Calculated properties

compound	symmetry	method	G [GPa]	Young's modulus E [GPa]
tetragonal Au$_2$Sc$_2$Sn	P4/mbm	r2SCAN	45	119